With VASP (PBE), we obtain for 4H-C (10 µm thick, doping 2e15 cm⁻³) (remark: an upper limit) a log10 of the tunneling current at the breakdown voltage of -20 A/cm².
Calculations on 10 µm of 3C-SiC, doped to 7e15 cm⁻³ with Quantum ESPRESSO (PBE) (remark: an upper limit) yield a log10 of the tunneling current at the breakdown voltage of -20 A/cm².